First-principles data

orthorhombic KNaTe (space group Pnma, No. 62), (001) surface plane, 18.5 Å film; HSE06@PBE; ionisation energy 4.04 eV
trigonal C6Si5Ti (space group P3m1, No. 156), In substitutional on Ti (InTi), 1 in 4; SCAN (remark: doubtful: the moment doesn't fit the electron count, so bands are partly filled on this k-mesh); computed largest spacing between adjacent energy levels near the Fermi level 1.231 eV; computed HOMO-LUMO energy gap ΔE_HL 0.000 eV